Simulation summary

With DFT (PBEsol), we obtain for HfMgO3 [R-3, No. 148] (remark: doubtful) an electron effective mass of 2.00 m0.